Calculated properties

Task: estimate the DFT (PBEsol) result for Sb-site P (PSb) (site 2 of 2) in trigonal Ga₃AsSb₂ (space group P3m1) (on 1 of 8 sublattice sites).
Answer: N(E) within ~0.4 eV of EF 0.046 states/eV per atom

Task: estimate the DFT (PBE) result for orthorhombic Zn₄SSeTe₂ (space group Pmm2).
Answer: hole effective mass (harmonic mean over directions) 0.205 m_e, Voigt–Reuss–Hill shear modulus 25.17 GPa, modulus of elasticity (Hill average) 64.91 GPa, max. Γ phonon freq. (computed cell) 264.6 cm^-1, νH 0.289 and polycrystalline P-wave velocity 4.081 km s⁻¹

Task: estimate the r2SCAN meta-GGA result for L12 MnPt₃.
Answer: N(E) within ~0.2 eV of EF 0.677 states/eV per atom, average band velocity magnitude at EF 4.928 10⁵ m/s, spin polarisation of the electronic states near the Fermi level 23.00 % and largest single-site spin moment (m_max) 4.002 Bohr magnetons
Experimentally, it has an ordered moment of 3.6 μB (for Mn).

Task: estimate the PBE+D3 result for theta-alumina(001) (slab thickness = 21.7 Å) (remark: doubtful: it includes the strain energy of another functional's geometry).
Answer: surface formation energy 1.80 J m-2
In the lab, Al2O3 (phase not stated) shows a mean surface energy of 0.905 J/m² (polycrystal).

Task: estimate the PET-OMat-S (machine-learned potential) result for Y substituting for Sc in ScAlO3 perovskite (space group Pnma) (1 in 8).
Answer: substitution energy E_sub -0.09 eV

Q: What does HSEsol give for 4H-germanium?
A: The calculated lowest direct band-gap energy E_dir is 0.583 eV.

Q: What does DFT (PBE) give for rhombohedral ordered Al₀.₅In₀.₅N(112̄0) (space group R3m) (slab thickness = 9.9 Å)?
A: The electron affinity (EA) is 4.27 eV.

Task: estimate the DFT (PBE) result for monoclinic Ba₂MnO₃(001) (space group C2/c) (slab thickness = 12.7 Å) (remark: not the ground state).
Answer: ionization potential 2.19 eV

Q: What does DFT-LDA give for orthorhombic ordered Ta₀.₅Nb₀.₅N (space group Imm2)?
A: The ΔEf is -1.55 eV atom⁻¹.

Task: estimate the DFT (PBEsol) result for Ag-site Au (AuAg) in NaCl-type silver chloride (on 1 of 16 sublattice sites).
Answer: substitution energy E_sub 1.11 eV

Task: estimate the rSCAN result for the neutral O vacancy (VO) (site 1 of 3) in β-lithium phosphate (supercell size: 32 atoms).
Answer: calculated largest Eg near the Fermi energy 4.937 eV and calculated ε(lowest unoccupied) − ε(highest occupied) 4.937 eV
Experimentally, undoped Li3PO4 (γ, Pnma) has a band gap of 8.0 eV (single crystal).

Task: estimate the r2SCAN meta-GGA result for As substituting for Sb in La5Sb3 (space group P63/mcm) (1 in 12).
Answer: unit cell dimension a 9.545 Å, c lattice constant 6.651 Å, avg. dopant–NN distance (11 neighbors) 3.477 Å and volumetric strain based on volume per atom -1.043 %

Task: estimate the AM05 result for MoWPt4NiSi5 (space group Pm).
Answer: calculated bandgap 0.00 eV

Q: What does DFT (PBE) give for GaAl5Sb2As4 (space group Pmm2)?
A: The mean atomic volume is 25.6 A^3/atom.

Task: estimate the DFT (PBE) result for B-site Ga (GaB) in tetragonal Mo₄FeCoB₄ (space group P4/m) (25% Ga doping).
Answer: unit cell dimension a 6.014 Å, c lattice constant 3.190 Å, average distance from the dopant atom to the nearest neighboring atom 2.211 Å and volumetric strain based on volume per atom 10.53 %

Q: What does DFT (PBE) give for orthorhombic HfVO₄(010) (space group Cmmm) (slab thickness = 6.7 Å) (remark: doubtful)?
A: The spin polarisation of the electronic states near the Fermi level is 100 %.

Task: estimate the DFT-LDA result for a (100) thin film of lithium vanadium oxyfluoride (Li₂VO₂F) (about 9 Å thick, orientation given in the ordered crystal's axes, with manganese in place of the outermost vanadium).
Answer: net magnetic moment μ 0.33 μB per atom

Q: What does DFT (PBE) give for orthorhombic MgTiN₂(001) (space group Pnma) (slab thickness = 3.6 Å)?
A: The electron affinity (EA) is 2.69 eV.

Task: estimate the DFT (PBEsol) result for monoclinic NaOH (space group P21/m).
Answer: unit cell dimension a 3.405 Å, unit-cell parameter b 3.371 Å and c lattice constant 5.681 Å

Q: What does SevenNet-0 (machine-learned potential) give for a neutral Sn vacancy (site 3 of 3) in HfSn3O8 (space group Pmmm) (24-atom cell, from the pure elements)?
A: The defect formation energy is 11.73 eV.

Q: What does rSCAN give for Pb-site Bi (BiPb) in tetragonal Ca₂Au₂Pb (space group P4/mbm) (on 1 of 6 sublattice sites) (remark: doubtful: it includes the strain energy of another functional's geometry)?
A: The substitution energy E_sub is -0.38 eV.

Task: estimate the DFT (PBE) result for tetragonal YScN₂ (space group P4/mmm).
Answer: C44 137.9 GPa, νH 0.197, polycrystalline P-wave velocity 8.301 km s⁻¹, transverse acoustic velocity vT in polycrystalline form 5.101 km s⁻¹ and Debye temperature from elastic constants 708.5 K

Task: estimate the DFT (PBEsol) result for a neutral Te-on-Nb antisite in NbWTe4 (space group P-6m2) (24-atom cell).
Answer: N(E) within ~0.4 eV of EF 0.404 states/eV per atom

Task: estimate the rev-vdW-DF2 result for hexagonal ordered Mo₀.₅W₀.₅N(112̄0) (space group P6̄m2) (slab thickness = 7.1 Å).
Answer: WF 4.73 eV